Simulation summary

Y2Rh (I4/mcm, no. 140) was studied in r²SCAN, where its maximum atomic magnetic moment μ_max equals 0.09 Bohr magnetons, its net magnetization equals 0.06 T, its absolute DOS spin polarization at EF equals 22 % and its FM stabilisation energy against the most favourable competing order equals 1 meV per magnetic atom.